{"compound": "Mo2Co3Al", "space_group": "Cmmm", "system": "at 4 GPa", "method": "vdW-DF-cx", "density of states within about 0.2 eV of the Fermi level [states/eV per atom]": 0.785}